Computed values

formula & case & theory & remark & shortest distance from the molecule's Cl to the surface's Ru [Å] & shortest distance from the molecule's Hf to the surface's Ru [Å] & height of the precursor's Hf above the undisturbed layer's top heavy atom [Å] & net Bader charge of the adsorbed molecule [e] \\
\hline
bare Ru(0001) & HfCl4 adsorbed on a full inhibitor layer of C6H6 (bound by C6H6 → C6H6*; 2.5 per nm²), less one molecule per cell,, 1.57 nm² cell & r2SCAN+rVV10 & the inhibitors move aside, over an unknown barrier & 2.51 & 2.55 & 0.2 & -0.50 \\